* SbSc$_{5}$Sn$_{2}$ (I4/mcm), neutral Sb-on-Sn antisite defect, 32 atoms per supercell: PBEsol density of states N(E) averaged over approximately E$_{F}$ ± 0.4 eV 1.139 states/eV per atom
* AuRb$_{3}$Sn$_{4}$(100) (Pmmn), 17.7 Å thick: r2SCAN CBM depth below vacuum 2.8 eV
* Mo4S5Se2Te (Pm), sheet, 3 layers: r²SCAN+D3(BJ) m$_{e}$* 0.52 m0
* AsSe$_{2}$ (C2/m), two-dimensional structure, 2L: r²SCAN+D3(BJ) cleaving energy 0.4 J m⁻²
* N$_{2}$SrTi(100) (P4/nmm), 13.5 Å thick: r2SCAN CBM depth below vacuum 2.0 eV
* AlTi$_{2}$W(110) (P4/mmm), 11.4 Å thick: LDA density of states N(E) averaged over approximately E$_{F}$ ± 0.2 eV 0.938 states/eV per atom
* HfRuSc$_{4}$(110) (P4/mmm), 6.8 Å thick: r2SCAN workfunction 3.5 eV
* AgTi$_{2}$ (I4/mmm), Ga substituting for Ti, substitution level 1/18: PBEsol density of states N(E) averaged over approximately E$_{F}$ ± 0.4 eV 0.781 states/eV per atom
* Ga$_{5}$Mg(110) (C2/m), 11.0 Å thick: PBEsol surface formation energy 0.7 J m⁻²
* B$_{3}$W$_{4}$(110) (C2/m), 11.8 Å thick: HSE06 calculated E$_{gap}$ 0.0 eV
* SeTi$_{2}$ (C2/m): r²SCAN+SOC (remark: doubtful: it includes the strain energy of another functional's geometry) formation enthalpy -0.9 eV/atom
* AgAlCu$_{5}$Rh (Pmm2): PBEsol cell parameter a 4.261 Å, lattice parameter b 5.356 Å, c-axis lattice parameter 4.468 Å, density 9.045 g/cm^3, mean nearest-neighbour (NN) spacing 2.553 Å, average distance d$_{avg}$ from Al to the 12 nearest atoms 2.602 Å
* Hf$_{3}$S$_{2}$Se$_{6}$Zr (P3m1), P substituting for S (site 1 of 2), substitution level 1/8: rVV10 substitution energy 2.4 eV
* SrSbH (P1): HSE06 (remark: doubtful) calculated E$_{gap}$ 0.3 eV
* Al$_{6}$Cu$_{3}$Sr$_{2}$(10$\bar{1}$0) (P$\bar{6}$2m), 6.7 Å thick: PBEsol surface formation energy 1.0 J m⁻²
* Ti13Co2 (P-1), neutral Ti vacancy (site 2 of 7), 30-atom cell, Ti-rich: BEEF-vdW (remark: doubtful: it includes the strain energy of another functional's geometry) formation energy E$_{f}$ 1.0 eV